Formula & Space group & Functional & Static dielectric constant \\
\hline
Lu2BiSbO6 & R3 & r²SCAN & 10 \\